ordered Hf0.5ZrTi0.5N (010) surface (Amm2, no. 38), 3.8 Å thick; PBEsol+DMFT; largest persistent d-electron local moment in the paramagnet 0.201 Bohr magnetons; largest instantaneous d-electron local moment 1.466 Bohr magnetons; mass enhancement factor 1.074